At the RPBE on r²SCAN geometries level, the iron interstitial in niobium diboride (P6/mmm) (remark: not checked against measurements; it pushes an atom of B off its site) shows a heat of solution of Fe from bulk iron of 4.88 eV.
At the DD-PBE0 on HSE06 geometries level, Mo on Al's site in α-Al2O3 (R-3c) (charge +1, spin 1, about C1 symmetry, nucleus: O with 3 Al at 1.85 to 2.01 Å and 1 Mo at 1.99 Å, 1.99 Å from the atom with the most spin) shows a ¹⁷O isotropic hyperfine coupling constant of -0.75 MHz, an anisotropic ¹⁷O hyperfine coupling constant b (A∥ = a + 2b) of 3.24 MHz, an electric quadrupole interaction constant eQV_zz/h of O-17 of 2.17 MHz and a N↑ − N↓ in the atom's Voronoi cell of 0.091 electrons.
At the optB88-vdW//rev-vdW-DF2 level, the dissociation of adsorbed SiHI<sub>2</sub> into adsorbed SiI<sub>2</sub> and H on the Si/Ti-terminated Ti<sub>5</sub>Si<sub>3</sub>(0001) surface (remark: the same calculation in rev-vdW-DF2 missed its lab check; the program warned about an electronic state) shows a forward activation barrier from the adsorbed reactant of 0.32 eV.
At the PBE0-D3(BJ)//ωB97X-D3(BJ) level, the gas-phase dipolar dissociation WCl<sub>5</sub>(NiPr<sub>2</sub>) + e⁻ → WCl<sub>5</sub>⁻ + NiPr<sub>2</sub>⁺ (rearranged) + e⁻ (remark: not checked against measurements) shows a thermochemical onset at 0 K of 3.18 eV.
According to r2SCAN, heavily doped InSb (F-43m) with 6.25% substitution of In by Mg ([Mg] = 9.0×10²⁰ cm⁻³) (regular array of uncharged dopant atoms, r2SCAN+rVV10-optimized cell of the undoped host, spin-orbit effects omitted) (remark: not checked against measurements) has an E<sub>V</sub> − E<sub>F</sub> (undoped host with the same number of holes in jellium) of 0.305 eV.
At the transition-state theory with Eckart tunneling on ωB97M-V//ωB97X-D3(BJ) level, the gas-phase abstraction Ru(cymene)(tmm) + F → Ru(cyclo[C(C(CH3)2)CHCHC(CH3)CHCH])(tmm) + HF (cymene: p-cymene, tmm: trimethylenemethane) (remark: not checked against measurements; in ωB97M-V at 300 °C it's limited by collisions, so only an upper bound; overstated, as the saddle lies below the reactants) shows a decadic logarithm of the fraction of reactive collisions in the infinite-pressure limit at 100 °C of 0.0, a decadic logarithm of the fraction of reactive collisions in the infinite-pressure limit at 200 °C of 0.0, a decadic logarithm of the fraction of reactive collisions in the infinite-pressure limit at 300 °C of 0.0 and a decadic logarithm of the fraction of reactive collisions in the infinite-pressure limit at 400 °C of 0.0.
According to LAK on r²SCAN geometries, an O atom (bonded to 2 In, 1 Ga and 1 Zn; 2.77 Å from the defect) at an O vacancy holding one H (charge -1; as H on metal; the missing O was bonded to 1 In, 1 Ga and 1 Zn; nearest metals Ga at 1.5 Å, In at 1.8 Å, Zn at 2.1 Å, In at 3.6 Å and In at 3.6 Å) in amorphous In-Ga-Zn oxide (In:Ga:Zn = 2:1:1) (remark: such values missed their lab check; a learned potential made the glass; it may ionize in a larger cell; metals trap two of the electrons, and in HSE06 such forms are almost never as stable as charge +1) has a nuclear quadrupole coupling constant C_Q of ¹⁷O of 2.93 MHz.
At the r2SCAN level, an In atom (bonded to 5 O; 3.77 Å from the defect) at an O vacancy holding one H (charge -1; as H on metal; the missing O was bonded to 4 Zn; nearest metals Zn at 1.8 Å, Zn at 1.8 Å, Zn at 2.0 Å, Zn at 2.1 Å and Zn at 2.9 Å) in a-In-Zn-O (cation ratio In:Zn = 1:2) (remark: such values missed their lab check, which had only other elements; a learned potential made the glass; it may ionize in a larger cell; metals trap two of the electrons, and in HSE06 such forms are almost never as stable as charge +1) shows a ¹¹⁵In NQCC (C_Q) of 193 MHz and a quadrupolar asymmetry parameter η<sub>Q</sub> of 0.59.
At the r2SCAN level, interstitial O near the interface of HfO2 on GaN(0001) (3.5 Å into the amorphous HfO2 from interface 1, the Ga face, (0001), of GaN against HfO2, bonded to 3 Hf + 1 O at charge 0, bonded to 4 Hf at charge -2) (remark: one site in one model; one charge is only metastable; includes a wider rearrangement of the stack; not converged with the cell's size; the same calculation in HSE06 missed its lab check) shows a trap energy E<sub>T</sub> − E<sub>V</sub> for the -1/-2 transition, with respect to the GaN valence band of -0.14 eV.
At the r2SCAN level, an O atom (neighbours Zn at 1.90 Å (which has 4 O), Zn at 2.06 Å (4 O), In at 2.15 Å (3 O), In at 2.42 Å (6 O); 2.44 Å from the defect) at an O vacancy with one H 3.5 Å away (charge -1; as H on metal; the missing O was bonded to 1 In and 3 Zn; the metals nearest to the vacant site are In at 1.6 Å, Zn at 1.9 Å, Zn at 2.6 Å, Zn at 2.6 Å and Zn at 3.0 Å) in a-In-Zn-O (cation ratio In:Zn = 1:5) (remark: not checked against measurements; a learned potential made the glass; metals trap two of the electrons, and in HSE06 such forms are almost never as stable as charge +1; includes a lasting rearrangement of the glass; without the cell's charged background, about 0.2 eV higher per unit of positive charge; with the core hole its sign may differ) shows an O 1s binding energy shift in the initial-state approximation, relative to the O mean in the pristine film of -0.50 eV and an initial-state oxygen 1s core-electron binding energy minus that of the same atom without the defect of -1.25 eV.
At the TASK on r²SCAN+rVV10 geometries level, 2H-MoTe<sub>2</sub> (P63/mmc) with a substitutional Br_Te density of 5.4×10²⁰ cm⁻³ (2.08% of the Te sublattice) (bulk layered material, dopants in the neutral charge state, periodically repeated, pristine-host r2SCAN+rVV10 cell, Cs (m) point symmetry at the dopant site, without SOC) (remark: not checked against measurements; another form is close in energy, and other methods may prefer it) shows a calculated average position of the spin-majority impurity-derived gap band with respect to the valence band top of 0.68 eV, a calculated low-energy edge of the spin-majority impurity band (IB) in the forbidden gap, measured from the VB top of 0.56 eV, a calculated energy above E<sub>v</sub> of the top of the majority-spin impurity band in the band gap of 0.74 eV, an electron occupancy of the in-gap impurity band in the majority-spin channel of 100 %, a Br character of the majority-spin in-gap impurity band of 3 % and a projection of the spin-up (majority) in-gap impurity band onto the atoms adjacent to Br of 58 %.
According to RPBE//r²SCAN+rVV10, the reaction C2H5* + H* → C2H6(g) (recombinative desorption) at two top atoms that face each other across a trough (Al-C2H5 and As-H) on otherwise adsorbate-free AlAs(110) surface (periodic surface cell, 1.36 nm²) (remark: r2SCAN+rVV10 missed its lab check on barriers) has an activation energy E<sub>a</sub> of 1.01 eV and a reverse activation energy from the adsorbed products of 1.79 eV.
At the r2SCAN level, interstitial chlorine diffusion in ruthenia (P4<sub>2</sub>/mnm) (at the highest saddle point of the 3D migration path, Cl with 6 O and 3 Ru neighbors and host O off-site, while at the energy minimum Cl displaces one O and sits on its site) (remark: run without spin, though r2SCAN would give the crystal moments) shows a shortest Cl-O interatomic distance of 2.05 Å, a shortest Cl-Ru interatomic distance of 2.24 Å and a Cl offset from the closest perfect-lattice O position (a vacancy) of 1.01 Å.
At the HSE06 on r²SCAN geometries level, Bi_As at the Ga core of the perfect 60° dislocation in gallium monoarsenide (F-43m) (Burgers vector 1/2⟨110⟩, line along ⟨110⟩, glide plane (111), core structure: glide set, with a 5/7 ring and a single period, one defect per 16.0 Å of line) (remark: not checked against measurements) shows a stable q (core site, E<sub>F</sub> − E<sub>V</sub> = E<sub>g</sub>/2) of 0.00 e and a lowest-formation-energy charge state in the bulk crystal, E<sub>F</sub> at midgap of 0.00 e.
According to r²SCAN with half a core hole, an O atom (neighbours Ga at 1.83 Å (which has 4 O), Ga at 1.92 Å (5 O), In at 2.40 Å (6 O)) in amorphous mixed oxide of indium, gallium and zinc in the atomic proportions 2:3:1 (defect-free quenched configuration #4, spectral broadening 1 eV, measured ZnO peak used as the energy calibration standard) (remark: not checked against measurements; a learned potential made the glass) has a X-ray absorption cross-section σ at O K-edge peak 1 of 4 of 0.99 Mb, a σ<sub>abs</sub> at O K-edge peak 2 of 4 of 1.01 Mb, an O K-edge XANES peak cross-section (peak 3 of 4) of 0.87 Mb and an absolute height of the 4th of 4 oxygen K-edge XAS peaks of 0.44 Mb.
At the HSE06 on r²SCAN geometries level, a Zn atom (bonded to 5 O; 2.17 Å from the defect) at an O vacancy (charge +2; the missing O was bonded to 2 Ga and 1 Zn; nearest metals Ga at 2.0 Å, Zn at 2.2 Å, Ga at 2.2 Å, Ga at 2.9 Å and Ga at 2.9 Å) in amorphous mixed oxide of indium, gallium and zinc in the atomic proportions 1:3:2 (remark: such values missed their lab check; a learned potential made the glass) shows an electric quadrupole interaction constant C_Q(⁶⁷Zn) of -19.5 MHz.
According to r²SCAN+rVV10 on rev-vdW-DF2 geometries, an ordered monolayer of the silanetriol C6H8O3Si (O-H* + R-Si(OH)3 → O-Si(OH)2R* + H2O, R = phenyl) on m-ZrO<sub>2</sub>(-111) (hydroxylated, 4.5 bridging OH per nm²) (remark: this kind of calculation missed its lab check; the silanes aren't cross-linked; at one density or more, includes a rearrangement of the surface; at one density or more, protons moved, so the layer isn't quite the equation's product) has a preferred areal density based on per-molecule energy (2.25 versus 4.51) of 2.25 molecules/nm².
At the r²SCAN on r²SCAN+rVV10 geometries level, the adsorbed product of the step Fe(CO)5 → Fe(CO)4* + CO on α-cristobalite SiO<sub>2</sub>(101) slab with single (Q3) silanols at a coverage of 4.9 nm⁻² (at a coverage of 0.61/nm²) (remark: the product may have lower forms) shows a change in the vacuum energy level from the adsorbate-free to the adsorbate-covered surface of 0.14 eV.
At the DD-RSH-CAM level, tantalum-site iron in LiNbO3-type lithium metatantalate shows a closest iron–oxygen distance, charge state +5 of 1.88 Å, a distance of the Fe atom from the lattice site, charge +5 of 0.26 Å, a closest iron–oxygen distance, charge state +4 of 1.79 Å, a distance of the Fe atom from the lattice site, charge +4 of 0.33 Å, a closest iron–oxygen distance, charge state +3 of 1.82 Å and a distance of the Fe atom from the lattice site, charge +3 of 0.38 Å.
At the transition-state theory with Eckart tunneling on ωB97M-V//ωB97X-D3(BJ) level, the gas-phase oxidative addition IrCp + NH3 → IrH(NH2)Cp (remark: this method missed its lab check on rates; in ωB97M-V at 300 °C it's limited by collisions, so only an upper bound; needs a change of spin, so may be far slower; overstated, as the saddle lies below the reactants; may be far slower at low pressure; strong spin-orbit coupling is left out) shows a common logarithm of the limiting high-pressure second-order rate constant in cm³/(molecule·s) at 100 °C via the triplet pathway of -9.3, a common logarithm of the limiting high-pressure second-order rate constant in cm³/(molecule·s) at 200 °C via the triplet pathway of -9.2, a common logarithm of the limiting high-pressure second-order rate constant in cm³/(molecule·s) at 300 °C via the triplet pathway of -9.2 and a common logarithm of the limiting high-pressure second-order rate constant in cm³/(molecule·s) at 400 °C via the triplet pathway of -9.2.
According to rev-vdW-DF2, the reaction Mo(C6H6)2* + O* → Mo(cyclo[CCHCHCHCHCH])(C6H6)* + OH* on Mo(321) (remark: the barrier may be far too high, as the path may not begin at the reactant's lowest pose) has a zero-point energy correction to the forward activation energy of -0.16 eV.
According to ωB97M-V/SMD//B3LYP-D4, TS3 of F⁻ attack on the Sc-O bond of the ScF<sub>2</sub>(H<sub>2</sub>O)-OSc(OH)<sub>2</sub>(H<sub>2</sub>O) cluster model of Sc<sub>2</sub>O<sub>3</sub> in aqueous solution (3 further explicit waters, etchant at 1 mol/L, a path on which the metal first binds the new group; at this point: Sc-O breaks) has a Wiberg bond index (WBI) for the Sc-O bond to the departing group of 0.08, an IAO net charge q(Sc) of the central atom of 1.44 e and an IAO charge on the leaving O of -0.70 e.
According to HSE06 ΔSCF on r²SCAN geometries, an O atom (neighbours Ga at 1.80 Å (which has 4 O), Zn at 1.96 Å (4 O), Zn at 1.99 Å (5 O); 3.98 Å from the defect) at an O vacancy holding one H (charge -1; as H on metal; the missing O was bonded to 2 In and 2 Zn; nearest metals In at 1.7 Å, Zn at 1.9 Å, In at 2.1 Å, Zn at 2.4 Å and Ga at 3.4 Å) in InGaZnO<sub>4</sub> (amorphous, quench rate = 3 K/ps) (remark: not checked against measurements; a learned potential made the glass; it may ionize in a larger cell; metals trap two of the electrons, and in HSE06 such forms are almost never as stable as charge +1; without the cell's charged background, about 0.2 eV higher per unit of positive charge) has an oxygen 1s core-level binding energy minus its mean value in the film without defects of -0.82 eV.
According to HSE06, a defect pair of silicon-site boron and a silicon-on-hafnium antisite in zircon-type hafnium(IV) silicate (charge -2, spin 1/2, about Cs symmetry, nucleus: Si with 3 O at 1.75 to 1.80 Å, part of the defect and with the most spin) has a N↑ − N↓ in the atom's Voronoi cell of 0.606 electrons, a s-orbital spin population in the atom's PAW sphere of 0.263 electrons, a p-orbital spin population in the atom's PAW sphere of 0.148 electrons and a d-projected spin magnetization within the atom's PAW sphere of 0.002 electrons.